Heusler HfNi2Al (space group Fm-3m); PBEsol; volume: 13.7 Å3/atom
CaZn2GaAl, (100)-oriented film, t_film ≈ 10 Å, surface ∥ parent {100}_tet, In replacing the outermost Al; HSE06; work function Φ: 4.06 eV
Y3PdAg2 (space group P-3m1); MACE-MPA-0 (machine-learned potential); C44: 29.94 GPa; Poisson's ratio (Hill): 0.308; longitudinal wave velocity of the polycrystalline aggregate: 3.961 km s⁻¹; polycrystalline shear wave velocity: 2.085 km s⁻¹; θD from the mean sound velocity: 242.3 K
Ta2VO6 (space group P42/mnm), Mn substituting for V, 1 in 4; r2SCAN+rVV10 (remark: not the ground state); ΔE_sub: 0.74 eV
ZrPd4Zn5 (space group P4/mmm); MACE-MPA-0 (machine-learned potential) (remark: without LO-TO splitting); highest phonon wavenumber at q = 0 (without LO–TO splitting): 169 cm-1
TaWMoN3 (space group P3), Sb_{Mo} defect, 1 out of 6; r2SCAN+rVV10+SOC; mean density of states in a window of roughly ±0.4 eV centred on EF: 0.520 states/eV per atom
skutterudite BaRu4Sb12; HSE06; mean density of states in a window of roughly ±0.4 eV centred on EF: 0.491 states/eV per atom
RbNa2Bi (space group Pmmn); r2SCAN+rVV10 (remark: doubtful: the gap is so narrow that the bands may be inverted); average electron effective mass: 0.07 m_0
Ti3W4(010) slab (space group Fmm2), 11.3 Å thin film; PBEsol; mean density of states in a window of roughly ±0.2 eV centred on EF: 1.265 states/eV per atom
D022 vanadium trialuminide, Mn_{Al} defect (site 1 of 2), Mn doping level: 6.67%; SCAN+rVV10; mean density of states in a window of roughly ±0.4 eV centred on EF: 0.313 states/eV per atom; spin polarization near EF: -38.48 %; total spin magnetic moment of the cell: 6.13 μ_B; maximum spin magnetic moment on a single atom: 3.568 μ_B
Ta5W3 (space group R32); PBEsol; volume: 17.2 Å3/atom
La2Rh2Au (space group P4/mbm), La_{i}^0 defect, cell size N_atoms = 30; MS-PBEl; mean density of states in a window of roughly ±0.4 eV centred on EF: 0.593 states/eV per atom
niobium(II) sulfide (NbS) (space group P3m1), Na_{Nb} defect, 1 out of 18; SCAN+rVV10; mean density of states in a window of roughly ±0.4 eV centred on EF: 0.550 states/eV per atom
LaZn2As2(10-11) slab (space group P-3m1), 9.7 Å thin film; HSEsol; work function Φ: 3.29 eV
lead tetroxide (Pb3O4) (space group P42/mbc), P_{Pb} defect (3-fold site), 1 out of 12; HSE06; ΔE_sub: -0.69 eV
MgAg2GeO4 (space group I-4); HSE06; computed widest gap in the density of states around EF: 1.992 eV; computed energy gap between occupied and unoccupied states: 1.992 eV
RuPtNi3Al5 (space group P4mm), Zn substituting for Al (site 2 of 5), 1 in 20; r2SCAN; mean density of states in a window of roughly ±0.4 eV centred on EF: 0.404 states/eV per atom
YNiAl3(001) slab (space group Pnma), 15.8 Å thin film; PET-OMat-S (machine-learned potential); specific surface energy: 1.52 J/m^2
ZrSeTe (space group Cm), As_{Te} defect (site 1 of 4), 1 out of 12; r2SCAN+D3(BJ); mean density of states in a window of roughly ±0.4 eV centred on EF: 0.167 states/eV per atom
FrTl2In (space group P21/m), V_{Tl}^0 defect (site 2 of 2), cell size N_atoms = 32; SG4; mean density of states in a window of roughly ±0.4 eV centred on EF: 0.485 states/eV per atom
CdHg2Te3 (space group I-4m2), Ag_{Hg} defect, 1 out of 10; HSE06; computed widest gap in the density of states around EF: 0.492 eV; computed energy gap between occupied and unoccupied states: 0.000 eV
RhAgCu5Ta (space group P4/mmm); r2SCAN (remark: doubtful: the cells may differ in a second way, such as a distortion that only some of them made, so their differences needn't come from the stated change); mean density of states in a window of roughly ±0.4 eV centred on EF: 0.651 states/eV per atom
SrCaAuAl(110) slab (space group Amm2), 7.8 Å thin film; PBEsol; mean density of states in a window of roughly ±0.2 eV centred on EF: 0.750 states/eV per atom
Ca5AuZn4 (space group P4/mmm); r2SCAN; mean density of states in a window of roughly ±0.2 eV centred on EF: 0.650 states/eV per atom
Y3IrAl3SnGe (space group P3), Ge_{Al}^0 defect, cell size N_atoms = 27; BEEF-vdW; mean density of states in a window of roughly ±0.4 eV centred on EF: 0.351 states/eV per atom
Pt3Al (space group P4/mbm), Nb_{Pt} defect (site 3 of 3), 1 out of 24; OFR2; mean density of states in a window of roughly ±0.4 eV centred on EF: 0.443 states/eV per atom
Cu2GeSTe2 (space group Cm), Cu_{Ge}^0 defect, supercell size: 30 atoms, reference: pure elements; LDA (remark: doubtful: it includes the strain energy of another functional's geometry); ΔEf: 0.39 eV
FeCoPt6 (space group Fm-3m); r2SCAN+rVV10; mean density of states in a window of roughly ±0.4 eV centred on EF: 0.736 states/eV per atom; spin polarization near EF: -17.66 %; maximum spin magnetic moment on a single atom: 3.510 μ_B
Ca2CdO3 (space group P-3m1), (10-10) surface, 5.9 Å film; HSEsol; E_vac − E_CBM: 2.78 eV
In3Se4, V_{Se}^0 defect (6-fold site) in a sheet, cell size N_atoms = 28; BLYP (remark: doubtful); work function Φ: 5.01 eV
ZrRhAg2 (space group I4/mmm), (100) surface, 5.7 Å film; HSEsol (remark: doubtful: it includes the strain energy of another functional's geometry); specific surface energy: 2.04 J/m^2
Ba2YO3F(100) slab (space group P4/nmm), 4.3 Å thin film; HSE06; computed lowest direct band-gap energy E_dir: 3.752 eV